LDA run on In2Sc3GaN6 in Cm (remark: doubtful: it includes the strain energy of another functional's geometry) finished: mixing enthalpy with respect to Cm InGa2N3 and Cm InSc2N3 = 68.04 meV/atom